- Cu2ZnSnS4 in I-42m, Ca substituting for Zn, 1 in 4: DFT-HSE06 (remark: doubtful: it includes the strain energy of another functional's geometry) ΔE_sub -1.71 eV
- MgMoN2 in P63/mmc, V substituting for Mg, 1 in 8: DFT-r2SCAN ΔE_sub 1.25 eV
- Ti2Ni in Fd-3m, Bi atom occupying a Ti lattice site (Bi_Ti) (14-fold site), substituted fraction x = 1/16: optB86b-vdW (remark: doubtful: it includes the strain energy of another functional's geometry) ΔE_sub 0.09 eV
- Ga8P3As5 in Cm, N atom occupying a P lattice site (N_P) (site 3 of 3), substituted fraction x = 1/6: DFT-r2SCAN ΔE_sub 1.44 eV